Crystal	Space group	Case	Method	Remark	Result
Sc₈Rh₄Co₂NiPd	No. 10	-	PET-OMat-S (machine-learned potential)	-	atomic volume 16.6 Å³ per atom
BeCd₃Te₄	No. 121	-	MS2	-	atomic volume 30.9 Å³ per atom
NbZrTi2As2	Cmcm	-	r²SCAN	-	atomic volume 17.0 Å³ per atom
Hf₂NbAg	No. 123	-	HSE06	-	calculated VBM–CBM gap 0.00 eV
ScHfPd₆	No. 123	-	HSE06	doubtful	density of states within about 0.4 eV of the Fermi energy 0.158 states/eV per atom
MgPd₅Ag₄(110) surface	No. 123	8.9 Å film	r²SCAN	-	average nearest-neighbor distance 2.709 Å; film thickness (nucleus to nucleus) 7.068 Å; minimum interatomic distance 2.601 Å
SrPd2Au4	I4/mmm	(100) surface, 3.5 Å film	r²SCAN	-	average nearest-neighbor distance 2.808 Å; film thickness (nucleus to nucleus) 2.747 Å; minimum interatomic distance 2.679 Å
Zr₂MoAu(110) surface	No. 123	7.2 Å film	optB88-vdW	-	work function 4.43 eV